DFT results

Ti2CN [R-3m]; DFT (r2SCAN) (remark: without LO-TO splitting); highest zone-center phonon: 715 cm⁻¹
In2GaAlTe4 [C2], hole-type charge carriers; HSE06 + spin-orbit coupling; Seebeck coefficient at 600 K (doping 1e+18 per cm³): 572 μV/K; Seebeck coefficient at 600 K (doping 1e+19 per cm³): 437 μV/K; Seebeck coefficient at 600 K (doping 1e+20 per cm³): 245 μV/K; Seebeck coefficient at 600 K (doping 1e+21 per cm³): 85 μV/K